Simulation summary

| formula | symmetry | case | method | remark | result | experiment |
|---|---|---|---|---|---|---|
| polar o-HfO2 with 6.25% of the cations replaced by Y and 1.56% of the O sites left vacant as compensation | - | biaxially strained (+2%) (001) film, single Hf30Y2O63 SQS, coherent polarization reversal, O-crossing path through Pbcm (cation planes traversed) | DFT (r2SCAN) | not checked against measurements | switching barrier 185.7 meV per formula unit; energy of the reversed state relative to the start, with the dopants left in place 4.1 meV per formula unit; spontaneous polarization (half the charge switched along c) 71.8 μC/cm² | - |
| a Ge dangling bond (backed by two Si and one Ge) near the interface of SiO2 on relaxed Si0.75Ge0.25(001) | - | 1.4 Å into the Si0.75Ge0.25 from interface 1, total charge 0, reaction: Ge• + H2O → Ge-OH + H | LC-ωPBE | one path at one site in one model; the bonds that change differ from those named; the released atom ends up bonded, not free; not checked against measurements | energy of the initial state relative to the neutral dangling bond alone and H2O in the gas 0.29 eV | - |
| clean CoSi2(111) surface with Si–Co–Si trilayer termination | - | Br atom (bonded to Si and Co of the surface; one of 2 alike) of reacted SiBr4 (split into Br2Si (on Co and Si) and 2 × Br (on Co and Si)), surface coverage 0.91 nm⁻² | r2SCAN ΔSCF on r2SCAN+rVV10 geometries | not checked against measurements; other products may be lower | core-level Br 3d5/2 binding-energy shift (relative to Br bonded to Si in gaseous SiBr4, after adding the adsorbate-free surface's work function) -2.34 eV; initial-state part of the Br 3d5/2 shift (relative to Br bonded to Si in gaseous SiBr4, after adding the adsorbate-free surface's work function) 0.52 eV; final-state (screening) part of the Br 3d5/2 shift (relative to Br bonded to Si in gaseous SiBr4, after adding the adsorbate-free surface's work function) -2.86 eV | - |
| zincblende zinc sulfide | F-43m, #216 | nickel substitutional on zinc (Ni_Zn), net magnetization 2 μB (q = 0), 1 μB (q = -1) | DFT (r2SCAN) | this method missed its lab check | transition level above valence band (0/-1) 1.85 eV; transition level below conduction band (0/-1) 0.86 eV | ZnS (phase not stated): defect level above the valence band 2.46 eV (for Ni, acceptor (-/0), substitutional on cation site), defect level above the valence band 2.48 eV (for Ni, single acceptor (0/-)) |
| surface reaction H2(ad) → 2 H(ad) on Ir(111) with coadsorbed cyclopentadienyl at 1.2 nm⁻² | - | lateral cell area: 1.61 nm² | r2SCAN+rVV10//rev-vdW-DF2 | not checked against measurements | reaction energy (each species adsorbed separately) -1.07 eV | - |
| low quartz (silica) | - | complex formed by sodium in an interstitial position and a carbon substitutional on oxygen (Na_i–C_O), charge 0, spin 1/2, about C1 symmetry, nucleus: Na with 4 O at 2.07 to 2.34 Å, part of the defect, 4.84 Å from the atom with the most spin | hybrid DFT (HSE06) | the isotropic part lacks core polarization | isotropic ²³Na hyperfine coupling a -0.16 MHz; axial ²³Na hyperfine coupling b (A∥ = a + 2b) 0.16 MHz | - |
| substitutional In on the P site near the In-terminated InP(001) surface covered with Al2O3 | - | 7.8 Å into the InP from interface 2, the lower cation-terminated (001) face of InP against Al2O3, at a site bonded to 4 In | hybrid DFT (HSE06) | one site in one model; this method missed its lab check | vertical level above valence band of InP (charge +1 to 0) 0.89 eV; relaxation energy after the vertical transition (charge +1 to 0) 0.30 eV; vertical level above valence band of InP (charge 0 to +1) 0.31 eV; relaxation energy after the vertical transition (charge 0 to +1) 0.28 eV; mass-weighted displacement ΔQ between the charge states (+1/0) 3.7 amu^½ Å | - |
| O dangling bond (backed by one Si) with added H near the interface of SiO2 on Si0.5Ge0.5(001) strained to Si | - | 5.5 Å into the a-SiO2 from interface 1 | DFT (r2SCAN) | one site in one model; a lower structure may be missing; the same calculation in HSE06 missed its lab check | binding energy (positive if bound) relative to interstitial H 5.4 Å into the amorphous SiO2 (Fermi level at the VBM of Si0.5Ge0.5) 3.76 eV; binding energy (positive if bound) relative to interstitial H 5.4 Å into the amorphous SiO2 (Fermi level at mid-gap of Si0.5Ge0.5) 3.62 eV; binding energy (positive if bound) relative to interstitial H 5.4 Å into the amorphous SiO2 (Fermi level at the CBM of Si0.5Ge0.5) 3.20 eV | - |
| amorphous In-Zn mixed oxide with a molar In-to-Zn ratio of 1:2 | - | Zn atom (bonded to 3 O and 1 H; to 4 O without the defect; 1.94 Å from the defect) at an O vacancy holding two H (charge +2; as one H on metal and a hydroxyl; the missing O was bonded to 1 In and 3 Zn; nearest metals Zn at 1.9 Å, Zn at 2.0 Å, In at 2.2 Å, Zn at 2.2 Å and Zn at 2.8 Å) | DFT (r2SCAN) | not checked against measurements; a learned potential made the glass; without the cell's charged background, about 0.2 eV higher per unit of positive charge; with the core hole its sign may differ | initial-state Zn 1s binding-energy shift (relative to its element's mean in the defect-free film) 1.12 eV; initial-state Zn 1s binding-energy shift (relative to the same atom without the defect) 0.88 eV | - |
| a Ga vacancy near the interface of HfO2 on GaAs(110) | - | 1.1 Å into the GaAs from interface 2, the lower (110) face of GaAs against HfO2, at a site bonded to 3 As + 1 O | HISS | one site in one model; the defect moves or rebonds away from this site; the same calculation in HSE06 missed its lab check | effective correlation energy U (charge 0) 0.33 eV | - |
| polar orthorhombic (Pca21) Hf0.25Zr0.75O2 with Ca on 6.25% of the cation sites and compensating vacancies on 3.12% of the O sites | - | stress-free, one quasi-random Zr23Hf7Ca2O62 cell | r2SCAN+rVV10 | - | mean static permittivity (at fixed strain) 24.0; static permittivity along the long axis a (at fixed strain) 20.7; static permittivity along b (at fixed strain) 24.4; static permittivity along the polar axis c (at fixed strain) 26.9 | - |
| the product complex of the gas-phase abstraction Ir(MeCp)(chd) + F → Ir(cyclo[C(CH2)CHCHCHCH])(chd) + HF | - | doublet; chd: 1,3-cyclohexadiene | PBE0-D3(BJ)//ωB97X-D3(BJ) | not checked against measurements | enthalpy at 298 K relative to the separated reactants -207.5 kJ/mol | - |